Compound	Space group	Case	Functional	Mean fractional phonon linewidth at T = 200 K from r²SCAN Boltzmann transport calculations [%]	Relative coherence contribution to the lattice thermal conductivity at 200 K (BTE, r2SCAN) [%]
monoclinic Br$_4$CsMo	P2$_1$/c, #14	temperature: 200	Boltzmann equation in r2SCAN	3.71	32.08